Computed values

Formula; Symmetry; System; Functional; Remark; Result
NbW2 (10-10); #164; thickness t = 3.9 Å; rev-vdW-DF2; -; near-Fermi-level density of states (DOS, window half-width ≈ 0.2 eV) 1.103 states/eV per atom
TaRu2Ge (1 0 0); #139; thickness t = 8.3 Å; HSE06; -; near-Fermi-level density of states (DOS, window half-width ≈ 0.2 eV) 0.621 states/eV per atom
LaNiAgSi2 (1 0 0); #129; thickness t = 6.3 Å; HISS; doubtful; near-Fermi-level density of states (DOS, window half-width ≈ 0.2 eV) 0.448 states/eV per atom
HfB12 (hafnium dodecaboride); #225; (0 0 1) face, thickness t = 7.3 Å; LDA; -; near-Fermi-level density of states (DOS, window half-width ≈ 0.2 eV) 0.207 states/eV per atom
MnCo4Ni4; -; (100)-oriented slab, thickness t ≈ 11 Å (ordered-cell indices), Pd substitution at the outermost Ni sites; PBEsol; -; "near-Fermi-level density of states (DOS, window half-width ≈ 0.2 eV) 1.170 states/eV per atom; degree of spin polarisation around E_F -53.58 %; maximum spin magnetic moment on a single atom 3.347 μB"
Cu4Zn4Al; I4/mmm; (100) surface, 7.8 Å film; PBEsol+D3(BJ); doubtful; near-Fermi-level density of states (DOS, window half-width ≈ 0.2 eV) 0.427 states/eV per atom
GaAl2PAs2; Immm; -; optB88-vdW; -; near-Fermi-level density of states (DOS, window half-width ≈ 0.2 eV) 0.420 states/eV per atom
B27-titanium monoboride (1 1 0); -; thickness t = 6.8 Å; MVS; -; near-Fermi-level density of states (DOS, window half-width ≈ 0.2 eV) 0.566 states/eV per atom
BaRh2Zn2 (1 0 0); #139; thickness t = 4.5 Å; r²SCAN; doubtful; near-Fermi-level density of states (DOS, window half-width ≈ 0.2 eV) 0.786 states/eV per atom
Ba3Mg2Zn (1 1 0); #123; thickness t = 11.6 Å; PBEsol; doubtful; near-Fermi-level density of states (DOS, window half-width ≈ 0.2 eV) 1.112 states/eV per atom
Ni5Ga2Sb; I4/mmm; -; rMS-RPBEl; doubtful: the average over energy may be far from the value at the Fermi level itself, and can even change the other way; near-Fermi-level density of states (DOS, window half-width ≈ 0.2 eV) 0.533 states/eV per atom
TaCu2; P6/mmm; (11-20) surface, 6.3 Å film; rev-vdW-DF2; -; near-Fermi-level density of states (DOS, window half-width ≈ 0.2 eV) 0.924 states/eV per atom
Ti4Pd4Zn (0 0 1); #139; thickness t = 7.6 Å; PBEsol; -; near-Fermi-level density of states (DOS, window half-width ≈ 0.2 eV) 1.166 states/eV per atom
BaAu3Ge (1 0 0); #107; thickness t = 7.1 Å; AM05; -; near-Fermi-level density of states (DOS, window half-width ≈ 0.2 eV) 0.395 states/eV per atom
Ir2Ni8Zn; C2/m; (001) surface, 10.9 Å film; r²SCAN; -; "near-Fermi-level density of states (DOS, window half-width ≈ 0.2 eV) 0.848 states/eV per atom; degree of spin polarisation around E_F -55.29 %; maximum spin magnetic moment on a single atom 1.066 μB"
Ga3Al2N2Sb3; #8; -; HSE06; -; near-Fermi-level density of states (DOS, window half-width ≈ 0.2 eV) 0.065 states/eV per atom
La3Ir2PtSn3; P-62m; (10-10) surface, 19.4 Å film; v2-sregTM; -; near-Fermi-level density of states (DOS, window half-width ≈ 0.2 eV) 0.547 states/eV per atom
ZrVAg (1 0 1); #129; thickness t = 11.8 Å; r²SCAN+SOC; -; near-Fermi-level density of states (DOS, window half-width ≈ 0.2 eV) 0.965 states/eV per atom
Ir2Pd3 (10-11); #166; thickness t = 9.4 Å; PBEsol; -; near-Fermi-level density of states (DOS, window half-width ≈ 0.2 eV) 1.399 states/eV per atom
Zr2Ni2GeSb; I-42d; (110) surface, 6.3 Å film; r²SCAN+rVV10; -; near-Fermi-level density of states (DOS, window half-width ≈ 0.2 eV) 0.368 states/eV per atom
V4AlC2P (11-20); #187; thickness t = 4.4 Å; PBEsol; -; near-Fermi-level density of states (DOS, window half-width ≈ 0.2 eV) 0.765 states/eV per atom
HfAuAg; P4/nmm; (100) surface, 10.3 Å film; TM; doubtful; near-Fermi-level density of states (DOS, window half-width ≈ 0.2 eV) 0.536 states/eV per atom
MoCoNi2Si5; Imm2; -; optPBE-vdW; -; near-Fermi-level density of states (DOS, window half-width ≈ 0.2 eV) 0.539 states/eV per atom
Mg3Si2; -; (100)-oriented slab, ca. 8 Å thick, outermost magnesium exchanged for zinc; TM; -; near-Fermi-level density of states (DOS, window half-width ≈ 0.2 eV) 0.313 states/eV per atom